Crystal	Symmetry	System	Theory	Remark	Energy of formation [eV]
BaBi2F12	P-1	neutral F vacancy (site 3 of 6), 30-atom cell, from the pure elements	r²SCAN+D3(BJ)	-	2.21
orthorhombic barium dioxide	Cmce, no. 64	neutral vacant barium site (Va<sub>Ba</sub>) (site 2 of 2), supercell of 24 atoms, under oxygen-rich conditions	DFT (r2SCAN)	-	1.31
tetragonal Ir<sub>4</sub>Ga<sub>3</sub>Al	P4/mmm, no. 123	neutral aluminum antisite on the gallium site (Al<sub>Ga</sub>) (site 1 of 2), 32-site supercell, all Δμ = 0 relative to the elemental phases	DFT (PBEsol)	-	-0.97
SrMg3Cu	P21/m	neutral Sr vacancy, 60-atom cell, from the pure elements	BLYP	doubtful: it includes the strain energy of another functional's geometry	1.47
orthorhombic CdSn<sub>7</sub>O<sub>8</sub>	Pmm2, no. 25	neutral vacant tin site (Va<sub>Sn</sub>) (site 3 of 4), 32-site supercell, all Δμ = 0 relative to the elemental phases	hybrid DFT (HSE06)	doubtful: it includes the strain energy of another functional's geometry	1.92
tetragonal CuAl<sub>7</sub>	P4/mmm, no. 123	neutral copper antisite on the aluminum site (Cu<sub>Al</sub>) (site 3 of 4), supercell of 32 atoms, under aluminum-rich conditions	DFT (r2SCAN)	doubtful	0.26
cubic Ti<sub>3</sub>In	Pm-3m, no. 221	neutral titanium antisite on the indium site (Ti<sub>In</sub>), supercell of 32 atoms, under indium-rich conditions	DFT (r2SCAN)	-	1.12
trigonal Hf<sub>3</sub>CrAl<sub>2</sub>C<sub>2</sub>	P3m1, no. 156	neutral vacant aluminum site (Va<sub>Al</sub>) (12-fold site), 32-site supercell, all Δμ = 0 relative to the elemental phases	DFT (r2SCAN)	-	2.99
RhPtGa4	P4/mmm	neutral Pt-on-Rh antisite, 48-atom cell, from the pure elements	hybrid DFT (HSE06)	doubtful: it includes the strain energy of another functional's geometry	-0.34
rhombohedral Y<sub>8</sub>CTe<sub>3</sub>S<sub>3</sub>	R-3m, no. 166	neutral tellurium antisite on the yttrium site (Te<sub>Y</sub>) (5-fold site), 30-site supercell, all Δμ = 0 relative to the elemental phases	DFT (r2SCAN)	-	1.96
tetragonal Pt<sub>2</sub>Pd<sub>3</sub>	I4/mmm, no. 139	neutral vacant platinum site (Va<sub>Pt</sub>), supercell of 25 atoms, under palladium-rich conditions	hybrid DFT (HSE06)	doubtful: it includes the strain energy of another functional's geometry	1.17
monoclinic HgZnS<sub>2</sub>	Pm, no. 6	neutral vacant sulfur site (Va<sub>S</sub>) (site 2 of 6), 24-site supercell, all Δμ = 0 relative to the elemental phases	DFT (r2SCAN)	-	1.41